Simulation summary

| Formula | Symmetry | Case | Method | Remark | Result |
|---|---|---|---|---|---|
| Si-I | - | Te(Si)-Bi(Si) associate, q = +1 | r²SCAN | such values missed their lab check; one k-point can split like atoms by about 0.3 eV; the frozen core may make Si's shifts 10 to 20% too large | Si 2p binding-energy shift from the defect-free crystal in the initial-state approximation (average of 3 atoms 4.8 Å from the defect center) 0.31 eV |
| 4H-SiC | P6₃mc | Fᵢ-Cᵢ associate, 4H polytype, charge state -3 | r²SCAN | such values missed their lab check; the frozen core may make Si's shifts 10 to 20% too large | initial-state shift in Si 2p core-electron binding energy (ΔCEBE) from its perfect-crystal value, for a single atom 3.0 Å from the defect center -1.41 eV |